DFT results

r2SCAN meta-GGA gives triclinic CaSi$_2$O$_5$ (at 300 K) a median speed (heat carriers along the best direction) of 4.2 km/s and a median lifetime (heat carriers along the best direction) of 7.1 ps. r2SCAN+rVV10 predicts that GaCrSe$_3$ [Cmc2$_1$] (at 300 K) has a median speed (heat carriers along the best direction) of 1.8 km/s and a median lifetime (heat carriers along the best direction) of 28 ps. r2SCAN+U+rVV10 predicts that MnSn$_2$(BO$_3$)$_2$ [C2/m] (at 300 K) has a median speed (heat carriers along the best direction) of 1.8 km/s and a median lifetime (heat carriers along the best direction) of 12 ps. r2SCAN meta-GGA predicts that KV$_3$O$_8$ [P2$_1$/m] (at 300 K) has a median speed (heat carriers along the worst direction) of 1.6 km/s and a median lifetime (heat carriers along the worst direction) of 4.3 ps. r2SCAN meta-GGA gives Na$_2$NpPuN$_4$ [P2/m] (at 300 K) a median speed (heat carriers along the worst direction) of 1.7 km/s and a median lifetime (heat carriers along the worst direction) of 18 ps. r2SCAN meta-GGA gives ZrSi2-type HfSi$_2$ (at 600 K) a median speed (heat carriers along the best direction) of 2.4 km/s and a median lifetime (heat carriers along the best direction) of 8.0 ps. r2SCAN meta-GGA predicts that KAl(CO$_3$)$_2$ [R$\bar{3}$] (at 300 K) has a median speed (heat carriers along the worst direction) of 2.0 km/s and a median lifetime (heat carriers along the worst direction) of 7.0 ps. r2SCAN+rVV10 predicts that gamma-GeSe (at 300 K) has a median speed (heat carriers along the worst direction) of 1.3 km/s and a median lifetime (heat carriers along the worst direction) of 59 ps. r2SCAN+rVV10 predicts that r-BN [R3m] (at 600 K) has a median speed (heat carriers along the best direction) of 10 km/s and a median lifetime (heat carriers along the best direction) of 2.7 ps. r2SCAN+rVV10 gives Ba$_2$MgSe$_3$ [Pnma] (at 300 K) a median speed (heat carriers along the worst direction) of 1.5 km/s and a median lifetime (heat carriers along the worst direction) of 15 ps. r2SCAN meta-GGA gives MgTa$_2$S$_4$ [Imm2] (at 600 K) a median speed (heat carriers along the best direction) of 2.6 km/s and a median lifetime (heat carriers along the best direction) of 9.2 ps. r2SCAN meta-GGA gives TmCuW$_2$O$_8$ [P2/c] (at 300 K) a median speed (heat carriers along the best direction) of 1.5 km/s and a median lifetime (heat carriers along the best direction) of 2.4 ps. r2SCAN+U predicts that BaCoNb$_2$O$_8$ [P$\bar{1}$] (at 600 K) has a median speed (heat carriers along the best direction) of 1.8 km/s and a median lifetime (heat carriers along the best direction) of 0.51 ps. r2SCAN+rVV10 gives Pt$_2$SeS$_3$ [C2/m] (at 600 K) a median speed (heat carriers along the worst direction) of 0.98 km/s and a median lifetime (heat carriers along the worst direction) of 52 ps. r2SCAN+rVV10 predicts that As2Te5 [C2/m] (at 600 K) has a median speed (heat carriers along the best direction) of 1.4 km/s and a median lifetime (heat carriers along the best direction) of 2.8 ps. r2SCAN meta-GGA predicts that SrRuO$_3$ [C2/m] (at 300 K) has a median speed (heat carriers along the best direction) of 2.7 km/s and a median lifetime (heat carriers along the best direction) of 5.6 ps.